Q: What does r2SCAN+rVV10 (on a learned potential's structures, which DFT didn't relax again where its forces were small, with any size correction from that potential's own relaxations) give for Ba2AuP (Fm-3m) (ion: Ba, by: vacancy, directions: 1)?
A: The Em(V_Ba) along the lowest-barrier path is 0.64 eV.